Computed values

## ordered Mg0.8Zn0.2O [I4/mmm]
DFT-PBE results
orientationally averaged effective hole mass (harmonic average): 0.859 m0